Simulation summary

* silicon, substitutional Co, charge -1, spin 1, about Cs symmetry, nucleus: Co with 4 Si at 2.31 to 2.33 Å, part of the defect and with the most spin: HSE Voronoi atomic spin population ρ 2.053 electrons, PAW-sphere s spin population of the atom 0.013 electrons, p contribution to the site's PAW-sphere spin magnetisation 0.047 electrons, Nd↑ − Nd↓ in the atom's PAW sphere 1.864 electrons